Computed values

- orthorhombic ordered W0.25Mo0.75S2 (Imm2, no. 44), uniaxial strain ε = -2% along [001]: r2SCAN+D3(BJ) lattice constant a 3.186 Å, lattice constant b 24.74 Å, lattice constant c 5.381 Å, density 5.702 g/cm³, mean distance to the nearest neighbour 2.385 Å, shortest distance from Mo to its first shell of neighbours 2.384 Å
- tetragonal InAuP2 (P-4m2, no. 115), lattice parameters set to InGaP2 values: DFT-LDA density of states within about 0.2 eV of the Fermi level 0.423 states/eV per atom, mean Fermi velocity 7.039 10⁵ m/s
- hexagonal MnNiGe (P63/mmc, no. 194), uniaxial strain ε = -3% along [1-100]: GGA-PBE volume 12.5 Å³ per atom
- ZrHfSi2 (Pmmn), on the lattice of ZrTiSi2: GGA-PBE mean distance to the nearest neighbour 2.639 Å, mean distance from the Hf site to its 6 nearest neighbours 2.693 Å
- tetragonal ScNbO4 (P-4m2, no. 115), lattice parameters set to AlNbO4 values: GGA-PBEsol mean distance to the nearest neighbour 1.978 Å, mean distance from the Sc site to its 4 nearest neighbours 2.014 Å
- KScF4 (I-4m2): GGA-PBE formation energy -3.46 eV per atom
- baddeleyite-type TiO2 (P21/c), +1.6% biaxial strain in the (001) plane: GGA-PBEsol energy relative to the unstrained cell 5.677 meV/atom, mean in-plane stress, positive in tension 6.104 GPa
- hexagonal YMg3Si2 (P6/mmm, no. 191): GGA-PBEsol density of states within about 0.2 eV of the Fermi level 0.462 states/eV per atom